GGA-PBE run on ordered In0.5Ga0.5S0.5Se0.5, ultrathin sheet, under an in-plane biaxial strain of +0.5% finished: hole mass (harmonic mean over directions) = 0.312 m_e, energy relative to the unstrained cell = 0.231 meV/atom, mean in-plane stress, positive in tension = 0.377 N/m
DFT-LDA run on rhombohedral gold vanadium oxide AuVO2 (space group R-3m), spin polarisation off (remark: doubtful: it includes the strain energy of another functional's geometry) finished: energy relative to the ferromagnetic start = 13.99 meV per V atom